Ni3Pt5 (Cmmm)
functional: r2SCAN
minimum Ni–Pt interatomic distance: 2.59 Å
distance between nearest platinum atoms: 2.68 Å